Computed values

Crystal  Case  Method  Remark  Result
a free-standing (010) film of 6 cation layers cut from monoclinic (P21/c) HfO2  in-plane lattice relaxed, with areas as cut, bare  HSE06 on r2SCAN+rVV10 geometries  not checked against measurements; the k-mesh can miss a band edge  electron affinity (EA) based on the bulk conduction band edge, averaged over the top and bottom surfaces 3.35 eV
isolated slab of 6 cation layers cut parallel to the (-201) plane of β-Ga$_{2}$O$_{3}$ (space group C2/m)  indexed with a = 12.2 Å, b = 3.0 Å, c = 5.8 Å, clean slab biaxially strained by +2%  r2SCAN+rVV10  not checked against measurements; the k-mesh can miss a band edge  electron affinity (EA) based on the bulk conduction band edge, averaged over the top and bottom surfaces 5.46 eV
unsupported orthorhombic TiO$_{2}$(100) film (α-PbO$_{2}$ type, Pbcn, 6 cation layers)  bare slab, Miller indices for a 4.5 × 5.5 × 4.9 Å cell  one-shot HSE06 on r2SCAN+rVV10 orbitals and geometries  not checked against measurements; one-shot gaps come out too wide in this compound; the k-mesh can miss a band edge  average electron affinity (EA) of the top and bottom surfaces 4.28 eV; calculated band-gap energy (counting any surface states) 4.56 eV
free-standing θ-Al$_{2}$O$_{3}$(100) slab (C2/m) with 3 cation layers  bare slab, Miller indices for a 11.8 × 2.9 × 5.6 Å cell  r2SCAN+rVV10  not checked against measurements; the k-mesh can miss a band edge  E$_{vac}$ − E$_{CBM}$(bulk) at the surface with the higher vacuum level 4.09 eV; electron affinity (EA) based on the bulk conduction band edge, on the side where the vacuum level is lower 1.45 eV
a free-standing (-101) film of 8 cation layers cut from monoclinic (P21/c) Hf0.5Zr0.5O2  Hf and Zr in alternate planes, with 1 HF taken up on each face per 35 Å² cell  one-shot HSE06 on r2SCAN+rVV10 orbitals and geometries  not checked against measurements; sensitive to the arrangement of H; the k-mesh can miss a band edge  electron affinity (EA) based on the bulk conduction band edge, averaged over the top and bottom surfaces 2.91 eV
unsupported (011) nanosheet comprising 8 cationic layers of orthorhombic Pca21-ZrO$_{2}$  polar c axis, coverage of 4 H$_{2}$O per 38 Å² on each face  one-shot HSE06 on r2SCAN+rVV10 orbitals and geometries  not checked against measurements; some molecules are loosely bound and turn easily; sensitive to the arrangement of H; the k-mesh can miss a band edge  electron affinity from the bulk CBM at the positive polar surface 0.99 eV; electron affinity (EA) based on the bulk conduction band edge, on the face with negative polarisation charge 1.86 eV